Calculated properties

Al2SbP (I-42d), at 0.5 GPa by DD-PBE0 => calculated bandgap 1.22 eV